Calculated properties

1. La4PtAgAu2 (R-3m, rhombohedral): DFT-r2SCAN (remark: metallic, and in good metals electrons carry most of the heat) bulk over shear modulus 5.78, longitudinal sound speed 2.98 km/s, transverse sound speed 1.12 km/s, mean sound speed 1.27 km/s, Debye temperature 127 K, minimum lattice thermal conductivity 0.33 W/(m K)
2. K4ZnBi2 (C2221): r2SCAN+rVV10 shifted to the HSE06 gap refractive index at 589 nm (along a) 3.07, refractive index at 589 nm (along b) 2.86, refractive index at 589 nm (along c) 4.81